Simulation summary

DFT (r2SCAN) gives a Cu3BaO4(001) slab (Cmmm) (remark: on (001), next to Ba, Cu and O) a H2 dissociated-state energy with the fragments next to each other (r2SCAN meta-GGA) of 0.27 eV.